[HSE06] orthorhombic La3 Pd1 in Cmcm, neutral Pd-site vacancy, 24 atoms/cell: density of states within about 0.4 eV of the Fermi level = 1.125 states/eV per atom